We ran optB88-vdW on a neutral Mo antisite on the Se site in hexagonal NbMoS₂Se₂ (P6̄m2, No. 187) (24-atom supercell, referenced to the pure elements) (remark: doubtful: it includes the strain energy of another functional's geometry) and found that its defect formation enthalpy ΔHf is 3.63 eV.
When a (112̄0)-oriented trigonal InGaNSb surface (P3m1, No. 156) (slab thickness = 5.8 Å) is calculated with PBEsol (remark: doubtful), the DOS near EF (about ±0.2 eV) is 0.078 states/eV per atom.
When a (001) slab of cassiterite (tin(IV) oxide) (slab thickness = 4.9 Å) is calculated with LDA, the ionisation energy is 6.32 eV. In the lab, SnO2 (P42/mnm) shows an ionisation energy of 8.6 eV.
When a two-dimensional structure of Zn₄PbGe₃O₈ is calculated with AM05, the formation energy from the elements is -0.99 eV per atom.